1. Ba2AgP (barium silver phosphide) (space group R-3m): PET-OMat-S+D3(BJ) (machine-learned potential) E_f -0.60 eV atom⁻¹